DFT results

| formula | space group | case | functional | cubic anharmonic force as a percentage of the harmonic force at classical thermal displacements | percentage of the inverse lifetime of heat-carrying phonons due to four-phonon collisions | percentage contribution of tunneling to thermal conductivity |
|---|---|---|---|---|---|---|
| NiHf2S4 | Cm, No. 8 | evaluated at temperature T = 600 K | r2SCAN | 24 | 8 | 3 |
| orthorhombic lead magnesium tungstate | - | evaluated at temperature T = 300 K | r2SCAN | 15 | 13 | 42 |